Simulation summary

r2SCAN run on LaSc₂AlO₆ in Pmn2₁ finished: mean atomic volume = 12.0 Å3/atom